r2SCAN predicts that the (10-13)[1-210] symmetric tilt GB in hcp Re has a shortest Re-Re distance of 2.55 Å.